With ωB97M-V//ωB97X-D3(BJ), we obtain for the gas-phase protolysis W(OH)Cl4 + H2O → W(OH)2Cl3 + HCl (remark: this method missed its lab check on activation energies; strong spin-orbit coupling is left out) a H(TS) − H(separated reactants) at 298 K on the doublet (S = 1/2) surface of -3.4 kJ/mol.
Calculations on the protonolysis reaction Sn(CH3O)2(CH3)2(g) + CH3OH(g) → Sn(CH3O)3(CH3)(g) + CH4(g) with PW6B95-D3(BJ)//ωB97X-D3(BJ) (remark: the same calculation in ωB97M-V missed its lab check on activation energies) yield an enthalpy of activation at 298 K (singlet pathway, from separated reactants) of 118.1 kJ/mol.
With PBE0-D3(BJ)//ωB97X-D3(BJ), we obtain for the gas-phase protolysis Ti(CH3)2Cp2 + N2H4 → Ti(NH2NH)(CH3)2Cp + CpH (remark: the same calculation in ωB97M-V missed its lab check on activation energies) an enthalpy of activation at 298 K (singlet pathway, from separated reactants) of 71.6 kJ/mol.
Calculations on the gas-phase protolysis Ru(CH2CHCH2)2(cod) + HCOOH → Ru(CH2CHCH2)(HCOO)(cod) + CH3CHCH2 (cod: 1,5-cyclooctadiene) with r2SCAN-D4//ωB97X-D3(BJ) (remark: the same calculation in ωB97M-V missed its lab check on activation energies; part of the path wasn't followed, so the barrier may be higher; a far lower saddle may exist) yield an enthalpy of activation at 298 K (singlet pathway, from separated reactants) of 26.4 kJ/mol.
With PBE0-D3(BJ)//ωB97X-D3(BJ), we obtain for the protonolysis reaction MoO2BrI(g) + HI(g) → MoO2I2(g) + HBr(g) (remark: the same calculation in ωB97M-V missed its lab check on activation energies) an enthalpy of activation at 298 K (singlet pathway, from separated reactants) of 41.0 kJ/mol.
With ωB97M-V//ωB97X-D3(BJ), we obtain for the ligand redistribution TaH3(CH3O)2(g) + AlH3(g) → TaH4(CH3O)(g) + AlH2(CH3O)(g) (remark: not checked against measurements; the saddle lies below the separated products) an enthalpy of activation at 298 K (singlet pathway, from separated reactants) of -75.8 kJ/mol.
Calculations on the gas-phase ligand exchange TaH3Cp2 + SiH3N(CH3)2 → TaH2(N(CH3)2)Cp2 + SiH4 with PW6B95-D3(BJ)//ωB97X-D3(BJ) (remark: not checked against measurements) yield an enthalpy of activation at 298 K (singlet pathway, from separated reactants) of 109.6 kJ/mol.
With PBE0-D3(BJ)//ωB97X-D3(BJ), we obtain for the gas-phase insertion NbH3Cp2 + SiF2 → NbH2(SiHF2)Cp2 (remark: the same calculation in ωB97M-V missed its lab check on activation energies) an enthalpy of activation at 298 K (singlet pathway, from separated reactants) of -23.9 kJ/mol.
Calculations on the gas-phase abstraction IrH(PF3)4 + CH3 → Ir(PF3)4 + CH4 with PW6B95-D3(BJ)//ωB97X-D3(BJ) (remark: the same calculation in ωB97M-V missed its lab check on activation energies; strong spin-orbit coupling is left out) yield a H(TS) − H(separated reactants) at 298 K on the doublet (S = 1/2) surface of -6.4 kJ/mol.
With PBE0-D3(BJ)//ωB97X-D3(BJ), we obtain for the ligand redistribution GeH4(g) + Al(CH3)2Cl(g) → GeH3Cl(g) + AlH(CH3)2(g) (remark: not checked against measurements; the saddle lies below the separated products) an enthalpy of activation at 298 K (singlet pathway, from separated reactants) of 88.5 kJ/mol.
Calculations on the protonolysis reaction In(CH3O)(CH3)2(g) + CH3OH(g) → In(CH3O)2(CH3)(g) + CH4(g) with CCSD(T)//ωB97X-D3(BJ) (remark: the same calculation in ωB97M-V missed its lab check on activation energies; its basis overbinds saddles with such heavy atoms, so the barrier is probably too low) yield an enthalpy of activation at 298 K (singlet pathway, from separated reactants) of 48.4 kJ/mol.